Simulation summary

Q: What does DFT (r2SCAN) give for rhombohedral Sc₄Ni₂PdIn (R3̄m, #166)?
A: The position of the reflectivity dip is 400 nm and the reflectance at the dip is 37 %.

Task: estimate the DFT (r2SCAN) result for tetragonal MgPdPt₂ (P4/mmm, #123).
Answer: elastic stiffness constant C11 242 GPa, elastic stiffness constant C12 167 GPa, elastic stiffness constant C13 150 GPa, elastic stiffness constant C33 230 GPa, elastic stiffness constant C44 80.4 GPa and elastic stiffness constant C66 101 GPa

Task: estimate the DFT (r2SCAN) result for tetragonal Ta₂MnRu₅B₂ (P4/mbm, #127).
Answer: local magnetic moment on Ta -0.04 μB and local magnetic moment on Mn 3.28 μB

Task: estimate the DFT (r2SCAN) result for orthorhombic Ca₃Mg₂In₉ (Immm, #71).
Answer: PDOS(EF) of calcium 3d orbitals per eV per atom of Ca 0.40, PDOS(EF) of indium 5s orbitals per eV per atom of In 0.099 and PDOS(EF) of indium 5p orbitals per eV per atom of In 0.32